First-principles data

With DFT-r2SCAN, we obtain for ScZr5Al2 in #123 an E_form of -0.3 eV/atom. With r2SCAN with HSE06 band edges, we obtain for Ti3SiC2 on In2AsP(001) (remark: this method failed a lab check: a barrier's change between two contacts on one III–V crystal; this method failed a lab check: a barrier's change between two nitrides or other such compounds on Si or Ge) a φ_Bn of -0.197 eV and a φ_Bp of 0.948 eV. With r2SCAN+rVV10, we obtain for Cmce Ga(100) on P-3m1 MgBe2N2(0001) a minimum interfacial distance of 2.17 Å and an interface dipole of 0.728 eV. Calculations on a cubic TiNiSn(110)/cubic BAs(110) junction with r2SCAN+rVV10 yield a W_sep of 2.23 J m-2, a minimum interfacial distance of 2.09 Å and an interface dipole of -0.782 eV.